Calculated properties

| compound | space group | system | method | remark | result |
|---|---|---|---|---|---|
| 4H-carborundum | P6$_{3}$mc, No. 186 | scandium–phosphorus defect pair (Sc$_\text{Si}$–P$_\text{C}$), on the quasi-cubic site of C and the quasi-cubic site of Si, net spin 1 μB at charge +1 and 0 μB at charge 0 | DD-r²SCAN | such values missed their lab check | relaxation energy (charge +1, from the geometry of charge 0) 0.36 eV; Huang Rhys factor (charge +1, from the geometry of charge 0) 5.8; effective phonon energy (charge +1, along the +1/0 configuration coordinate) 53 meV; relaxation energy (charge 0, from the geometry of charge +1) 0.44 eV; Huang Rhys factor (charge 0, from the geometry of charge +1) 6.9; effective phonon energy (charge 0, along the +1/0 configuration coordinate) 57 meV |
| GaAs (gallium monoarsenide) | - | substitutional tin impurity at the arsenic site, total magnetization (μB): 1 for q = 0, 0 for q = -1 | r2SCAN | depends on the cell's size; such values missed their lab check | relaxation energy (charge 0, from the geometry of charge -1) 0.06 eV; Huang Rhys factor (charge 0, from the geometry of charge -1) 3.3; effective phonon energy (charge 0, along the 0/-1 configuration coordinate) 14 meV; relaxation energy (charge -1, from the geometry of charge 0) 0.08 eV; Huang Rhys factor (charge -1, from the geometry of charge 0) 4.0; effective phonon energy (charge -1, along the 0/-1 configuration coordinate) 19 meV |
| sinoite (disilicon dinitride oxide) | - | substitutional manganese impurity at the silicon site, total magnetization (μB): 2 for q = +1, 3 for q = 0 | DD-r²SCAN | such values missed their lab check | relaxation energy (charge +1, from the geometry of charge 0) 0.95 eV; Huang Rhys factor (charge +1, from the geometry of charge 0) 17; effective phonon energy (charge +1, along the +1/0 configuration coordinate) 48 meV; relaxation energy (charge 0, from the geometry of charge +1) 1.06 eV; Huang Rhys factor (charge 0, from the geometry of charge +1) 19; effective phonon energy (charge 0, along the +1/0 configuration coordinate) 49 meV |
| monoclinic HfO2 | P21/c | W on Hf's site next to interstitial H, net spin 2 μB at charge +1 and 1 μB at charge 0, in a metastable form at charge +1 | HISS | such values missed their lab check | relaxation energy (charge +1, from the geometry of charge 0) 3.40 eV; relaxation energy (charge 0, from the geometry of charge +1) 2.40 eV |
| MgO (magnesium monoxide) | - | substitutional gold impurity at the magnesium site, total magnetization (μB): 0 for q = +3, 1 for q = +2 | r2SCAN | such values missed their lab check | relaxation energy (charge +3, from the geometry of charge +2) 1.16 eV; Huang Rhys factor (charge +3, from the geometry of charge +2) 16; effective phonon energy (charge +3, along the +3/+2 configuration coordinate) 64 meV; relaxation energy (charge +2, from the geometry of charge +3) 1.42 eV; Huang Rhys factor (charge +2, from the geometry of charge +3) 21; effective phonon energy (charge +2, along the +3/+2 configuration coordinate) 61 meV |
| ZnSe (zinc monoselenide) | - | selenium monovacancy, total magnetization (μB): 0 for q = +2, 1 for q = +1 | r2SCAN | one charge is never the lowest (negative U); such values missed their lab check | relaxation energy (charge +2, from the geometry of charge +1) 1.02 eV |
| zincblende boron monoarsenide | - | arsenic-on-boron antisite, total magnetization (μB): 0 for q = +2, 1 for q = +1 | DD-r²SCAN | such values missed their lab check | relaxation energy (charge +2, from the geometry of charge +1) 0.08 eV; Huang Rhys factor (charge +2, from the geometry of charge +1) 2.4; effective phonon energy (charge +2, along the +2/+1 configuration coordinate) 33 meV; relaxation energy (charge +1, from the geometry of charge +2) 0.08 eV; Huang Rhys factor (charge +1, from the geometry of charge +2) 2.4; effective phonon energy (charge +1, along the +2/+1 configuration coordinate) 32 meV |
| ordered Hf$_{0.5}$Zr$_{0.5}$O$_{2}$ | Pc, No. 7 | hydrogen–magnesium defect pair (H$_\text{i}$–Mg$_\text{Hf}$), total magnetic moment 1 μB for q = +2 and 0 μB for q = +1, metastable configuration at q = +1 | r2SCAN | one charge would lose its carrier to a band; from an extrapolated curve; such values missed their lab check | relaxation energy (charge +2, from the geometry of charge +1) 0.97 eV; Huang Rhys factor (charge +2, from the geometry of charge +1) 29 |
| monoclinic zirconium oxide | P2$_{1}$/c, No. 14 | substitutional palladium impurity at the zirconium site, total magnetization (μB): 0 for q = -2, 1 for q = -3 | HISS | such values missed their lab check | relaxation energy (charge -2, from the geometry of charge -3) 1.49 eV; Huang Rhys factor (charge -2, from the geometry of charge -3) 28; effective phonon energy (charge -2, along the -2/-3 configuration coordinate) 49 meV; relaxation energy (charge -3, from the geometry of charge -2) 1.43 eV; Huang Rhys factor (charge -3, from the geometry of charge -2) 31; effective phonon energy (charge -3, along the -2/-3 configuration coordinate) 42 meV |
| beta-Si3N4 | P63/m | Hf on Si's site next to a vacancy of N, on the N site with 3 Si neighbours at a mean 1.73 Å, net spin 1 μB at charge +2 and 0 μB at charge +1 | HISS | one charge is never the lowest (negative U); such values missed their lab check | relaxation energy (charge +2, from the geometry of charge +1) 1.46 eV; relaxation energy (charge +1, from the geometry of charge +2) 1.72 eV |
| cubic diamond (carbon) | - | hydrogen–tin defect pair (H$_\text{i}$–Sn$_\text{C}$), total magnetization (μB): 1 for q = 0, 0 for q = -1 | HISS | the pair isn't bound at some charges; such values missed their lab check | relaxation energy (charge 0, from the geometry of charge -1) 0.33 eV; Huang Rhys factor (charge 0, from the geometry of charge -1) 5.8; effective phonon energy (charge 0, along the 0/-1 configuration coordinate) 56 meV; relaxation energy (charge -1, from the geometry of charge 0) 0.36 eV; Huang Rhys factor (charge -1, from the geometry of charge 0) 5.7; effective phonon energy (charge -1, along the 0/-1 configuration coordinate) 63 meV |
| ZnO (zinc monoxide) | - | substitutional osmium impurity at the zinc site, total magnetization (μB): 1 for q = +3, 0 for q = +2 | DD-r²SCAN | such values missed their lab check | relaxation energy (charge +3, from the geometry of charge +2) 0.86 eV; Huang Rhys factor (charge +3, from the geometry of charge +2) 24; effective phonon energy (charge +3, along the +3/+2 configuration coordinate) 32 meV; relaxation energy (charge +2, from the geometry of charge +3) 0.92 eV; Huang Rhys factor (charge +2, from the geometry of charge +3) 24; effective phonon energy (charge +2, along the +3/+2 configuration coordinate) 33 meV |
| Si (elemental silicon) | - | silicon–boron defect pair (Si$_\text{i}$–B$_\text{Si}$), total magnetization (μB): 0 for q = +1, 1 for q = 0 | DD-r²SCAN | one charge is never the lowest (negative U); from an extrapolated curve; such values missed their lab check | relaxation energy (charge 0, from the geometry of charge +1) 0.68 eV; Huang Rhys factor (charge 0, from the geometry of charge +1) 31 |
| cubic Y2O3 | Ia-3 | Al on Y's site, on the Y site with 6 O neighbours at a mean 2.28 Å, net spin 0 μB at charge 0 and 1 μB at charge -1 | HSE06 | such values missed their lab check | relaxation energy (charge 0, from the geometry of charge -1) 1.29 eV; Huang Rhys factor (charge 0, from the geometry of charge -1) 34; effective phonon energy (charge 0, along the 0/-1 configuration coordinate) 33 meV; effective phonon energy (charge -1, along the 0/-1 configuration coordinate) 33 meV |
| CdTe (cadmium(II) telluride) | - | substitutional osmium impurity at the cadmium site, total magnetization (μB): 0 for q = +2, 1 for q = +1 | HISS | such values missed their lab check | relaxation energy (charge +2, from the geometry of charge +1) 0.32 eV; Huang Rhys factor (charge +2, from the geometry of charge +1) 34; effective phonon energy (charge +2, along the +2/+1 configuration coordinate) 9 meV; relaxation energy (charge +1, from the geometry of charge +2) 0.33 eV; Huang Rhys factor (charge +1, from the geometry of charge +2) 33; effective phonon energy (charge +1, along the +2/+1 configuration coordinate) 9 meV |
| rutile TiO2 | P42/mnm | Os on Ti's site, net spin 3 μB at charge +1 and 2 μB at charge 0 | r2SCAN | depends on the cell's size; such values missed their lab check | relaxation energy (charge +1, from the geometry of charge 0) 0.83 eV; Huang Rhys factor (charge +1, from the geometry of charge 0) 19; effective phonon energy (charge +1, along the +1/0 configuration coordinate) 36 meV; effective phonon energy (charge 0, along the +1/0 configuration coordinate) 33 meV |
| InGaZnO4 | P2/m | Al on Zn's site next to a vacancy of Ga, with its cations ordered, net spin 1 μB at charge -1 and 0 μB at charge -2 | r2SCAN | one charge is never the lowest (negative U); the same atoms are lower as another defect; such values missed their lab check | relaxation energy (charge -1, from the geometry of charge -2) 0.42 eV; Huang Rhys factor (charge -1, from the geometry of charge -2) 8.6; effective phonon energy (charge -1, along the -1/-2 configuration coordinate) 32 meV; relaxation energy (charge -2, from the geometry of charge -1) 0.46 eV; Huang Rhys factor (charge -2, from the geometry of charge -1) 9.3; effective phonon energy (charge -2, along the -1/-2 configuration coordinate) 34 meV |
| alpha-aluminium oxide | - | tantalum interstitial, total magnetization (μB): 1 for q = +4, 0 for q = +3 | DD-r²SCAN | the same atoms are lower as another defect; a lower electronic state was found; an unsure charge correction; such values missed their lab check | relaxation energy (charge +4, from the geometry of charge +3) 1.55 eV; relaxation energy (charge +3, from the geometry of charge +4) 2.57 eV |
| monoclinic gallia | - | vacancy–calcium defect pair (V$_\text{Ga}$–Ca$_\text{Ga}$), first Ga site 4-coordinate by O, mean 1.84 Å, second Ga site 6-coordinate by O, mean 2.00 Å, spin-only moments 2 μB (charge 0) and 1 μB (charge -1) | DD-r²SCAN | the same atoms are lower as another defect; such values missed their lab check | relaxation energy (charge 0, from the geometry of charge -1) 1.30 eV; Huang Rhys factor (charge 0, from the geometry of charge -1) 34; effective phonon energy (charge 0, along the 0/-1 configuration coordinate) 33 meV; relaxation energy (charge -1, from the geometry of charge 0) 1.41 eV; Huang Rhys factor (charge -1, from the geometry of charge 0) 34; effective phonon energy (charge -1, along the 0/-1 configuration coordinate) 36 meV |
| BN (boron nitride) | F$\bar{4}$3m, No. 216 | native nitrogen interstitial, total magnetization (μB): 1 for q = 0, 0 for q = -1 | HISS | such values missed their lab check | relaxation energy (charge 0, from the geometry of charge -1) 0.66 eV; Huang Rhys factor (charge 0, from the geometry of charge -1) 5.5; effective phonon energy (charge 0, along the 0/-1 configuration coordinate) 111 meV; relaxation energy (charge -1, from the geometry of charge 0) 0.78 eV; Huang Rhys factor (charge -1, from the geometry of charge 0) 6.5; effective phonon energy (charge -1, along the 0/-1 configuration coordinate) 113 meV |
| GaN (gallium mononitride) | - | vacancy–manganese defect pair (V$_\text{N}$–Mn$_\text{Ga}$), total magnetization (μB): 4 for q = +3, 3 for q = +2 | DD-r²SCAN | a lower electronic state was found; such values missed their lab check | relaxation energy (charge +3, from the geometry of charge +2) 0.80 eV; Huang Rhys factor (charge +3, from the geometry of charge +2) 35; effective phonon energy (charge +3, along the +3/+2 configuration coordinate) 20 meV; relaxation energy (charge +2, from the geometry of charge +3) 0.82 eV; Huang Rhys factor (charge +2, from the geometry of charge +3) 33; effective phonon energy (charge +2, along the +3/+2 configuration coordinate) 21 meV |
| rhombohedral perovskite lanthanum aluminum oxide | - | aluminum monovacancy, total magnetization (μB): 1 for q = -2, 0 for q = -3 | r2SCAN | one charge is never the lowest (negative U); from an extrapolated curve; such values missed their lab check | relaxation energy (charge -2, from the geometry of charge -3) 0.39 eV; Huang Rhys factor (charge -2, from the geometry of charge -3) 7.0 |
| hexagonal lanthanum(III) oxide | - | substitutional tin impurity at the lanthanum site, total magnetization (μB): 1 for q = 0, 0 for q = -1 | HISS | one charge is never the lowest (negative U); such values missed their lab check | relaxation energy (charge 0, from the geometry of charge -1) 1.40 eV; Huang Rhys factor (charge 0, from the geometry of charge -1) 35; effective phonon energy (charge 0, along the 0/-1 configuration coordinate) 36 meV; relaxation energy (charge -1, from the geometry of charge 0) 1.40 eV; Huang Rhys factor (charge -1, from the geometry of charge 0) 40; effective phonon energy (charge -1, along the 0/-1 configuration coordinate) 31 meV |
| AlN (aluminium nitride) | - | substitutional carbon impurity at the aluminum site, total magnetization (μB): 0 for q = +1, 1 for q = 0 | HISS | from an extrapolated curve; such values missed their lab check | relaxation energy (charge 0, from the geometry of charge +1) 3.09 eV |